Computed values

Formula & Symmetry & experimental value & Method & ρ$_{calc}$ [g/cc] & Energy above the lowest-energy combination of other phases [meV/atom] & Cohesive energy per atom [eV atom⁻¹] \\
\hline
rhombohedral KNbO3 & R3m & KNbO3 (Amm2): density 4.64 g/cm³ (298 K) & r²SCAN & 4.59 & -65 & 5.94 \\
ScCa$_2$NaO$_4$ & No. 8 & - & r2SCAN+rVV10 & 3.51 & 31 & 5.84 \\